First-principles data

## rhombohedral Mo15Sr [R-3m], far pair
r²SCAN+D3(BJ)-ATM results
remark: doubtful
pair interaction energy E_int (negative values indicate attraction): 0.185 eV

## Y2PdAuAl4 [Amm2], (010) surface, 10.9 Å film
DFT (PBEsol) results
workfunction: 4.07 eV

## SnTiS3Se, point defect V_{S} (q = 0) (site 4 of 6) in a sheet, 36-atom cell
GAM results
remark: doubtful
ionization energy: 5.57 eV

## LiScPtGe [F-43m], Ga substituting for Ge, 1 in 8
DFT (r2SCAN) results
a-axis lattice constant: 6.263 Å
mean distance between the dopant and its 8 nearest neighbours: 2.706 Å
relative change in mean atomic volume: 0.287 %